Computed values

transition-state theory on r2SCAN+rVV10 (no better than guessing on published processes) gives the initial uptake of tetraisopropoxohafnium with no inhibitor on bare Cu(111) versus methylated amorphous SiO2 (a model of SiOCH), with 2.8 Si-CH3 and 1.4 OH per nm² (precursor at 10 Pa) (remark: this method missed its lab check on sticking probabilities; first steps on ideal surfaces, not a film's selectivity; one patch of a glass that a learned potential made; the slab may have a lower form; this approach missed its lab check on selectivity; uptake on Cu(111) may be too high) a log10 of the Cu(111)/SiOCH uptake rate ratio at 150 °C of 0.0, a log10 of the Cu(111)/SiOCH uptake rate ratio at 250 °C of 0.0 and a log10 of the Cu(111)/SiOCH uptake rate ratio at 350 °C of 0.0.